First-principles data

Si3N4(0001) (beta phase) with surface concentrations of 6.0 × 10¹⁴ F/cm² and 6.0 × 10¹⁴ NH/cm², ligand transfer F* + Hhfac → hfac* + HF, which hands hfac to a top Si atom (originally bonded to 3 N and 1 F), 1.50 nm² cell by HSE06-D3(BJ)//r²SCAN+rVV10 (remark: r2SCAN+rVV10 missed its lab check on barriers) => activation barrier (from the adsorbed state) 2.27 eV, transition-state energy (relative to the separated reactants) 1.75 eV, reverse barrier (from the adsorbed products) 1.30 eV, overall barrier (largest rise from any state to a later one, desorption included) 2.27 eV
α-cristobalite SiO2(101) with a single-silanol density of 4.9 nm⁻², reaction O-H* + Ta(OMe)5 → O-Ta(OMe)4* + MeOH (first ligand exchange), 1.63 nm² cell by HSE06-D3(BJ)//r²SCAN+rVV10 (remark: r2SCAN+rVV10 missed its lab check on barriers) => activation barrier (from the adsorbed state) 0.04 eV, transition-state energy (relative to the separated reactants) -1.37 eV, reverse barrier (from the adsorbed products) 0.55 eV, overall barrier (largest rise from any state to a later one, desorption included) 0.91 eV
hydrogen-terminated silicon (110) with one Si-H bond per top-layer atom, etch step (*Si)(*SiH)SiF2 + HF(g) + HF(g) → (*Si)SiF3 + *SiH2 + HF(g) (HF breaking the Si-Si chain bond, with a second HF as the proton's relay; once the site has reacted with 1 HF), 1.25 nm² cell by r²SCAN+rVV10 (remark: this method missed its lab check on barriers; a lower path may exist; other bonds change too) => activation barrier (from the adsorbed state) 1.52 eV, transition-state energy (relative to the separated reactants) 0.80 eV, reverse barrier (from the adsorbed products) 1.89 eV
hydrogen-terminated germanium (111) with one Ge-H bond per top-layer atom, etch step (*Ge)GeH2Cl → *GeH + GeHCl(g) (GeHCl leaving), 1.25 nm² cell by rev-vdW-DF2//r²SCAN+rVV10 (remark: r2SCAN+rVV10 missed its lab check on barriers; the products lie above the transition state; the saddle covers only part of the step) => activation barrier 1.38 eV, overall barrier (largest rise from any state to a later one, desorption included) 1.58 eV